Calculated properties

Calculations on the first transition state for aqueous cleavage of the Ti-O bond in Ti(OH)2F-OTi(OH)3, a cluster model of TiO2, by H2O2 with its O-O bond intact (3 further explicit waters, etchant at 1 mol/L, a path on which the metal first binds the new group; at this point: Ti-O forms and H transfer) with B3LYP-D4/C-PCM yield a Ti(central)–O(leaving) bond length of 1.867 Å, a magnitude of the unstable-mode frequency of 644 cm-1, a d(Ti–O) of the forming bond of 2.244 Å and an angle between the incoming and leaving groups at the reaction center of 85 degrees. Calculations on the fourth intermediate in the aqueous cleavage of the Ti-O bond of TiF3-OSi(OH)3 (a cluster model of a silicate of Ti) by H2O2 (keeping its O-O bond) (3 further explicit waters, etchant at 1 mol/L, a path on which the metal first binds the new group; at this point: with the bond whole and a new group other than water on the metal) with B3LYP-D4/C-PCM yield a Ti(central)–O(leaving) bond length of 2.434 Å. Calculations on the substitutional-interstitial Ti-O pair (Ti on the Nb site) in Nb (space group No. 229) (supercell size: 108 sites) with r2SCAN yield a Ti–O interatomic distance (most energetically favourable geometry identified) of 1.95 Å.